DFT results

monoclinic ZrO2 (P21/c), Ir on Zr's site, charge +2, spin 3/2, about C1 symmetry, nucleus: Zr with 7 O at 2.04 to 2.25 Å, 3.23 Å from the atom with the most spin
functional: DD-PBE0 on HSE06 geometries
remark: not checked against measurements
quadrupole coupling eQVzz/h of ⁹¹Zr: 21.4 MHz

reaction Ir(EtCp)(chd)* → Ir(EtCp)* + chd* on Ir(211) precovered with 1.6 (EtCp) per nm², 1.82 nm² cell, chd: 1,3-cyclohexadiene
functional: harmonic transition-state theory on optB88-vdW//rev-vdW-DF2
remark: the same calculation in rev-vdW-DF2 missed its lab check on clean surfaces' barriers; an adsorbate's ring lies on the surface, and has nearly left its metal; may be too fast, as any rise to the separated fragments isn't counted
log10 of the forward rate constant in s⁻¹ (200 °C): 6.5
log10 of the forward rate constant in s⁻¹ (300 °C): 7.8
log10 of the forward rate constant in s⁻¹ (400 °C): 8.7